First-principles data

compound, system, theory, remark, distance from the attacked Si to the leaving O [Å], distance from the attacked Si to the molecule's Cl [Å], distance from the molecule's Cl to the transferred H [Å], distance from the leaving O to the transferred H [Å]
organosilicate glass (SiCOH) with two methyl groups to three Si (modelled as Si27C18O45H54), "reaction Si-O + HCl → Si-Cl + H-O of one molecule with one Si-O bond, at one 1.62 Å bond picked as typical, with the attacked Si bonded to 3 O and 1 C, and the leaving O to 2 Si at an angle of 150° to the bond, at the transition state", r²SCAN+rVV10, the glass is a bond-switching model, 2.01, 2.25, 2.31, 0.98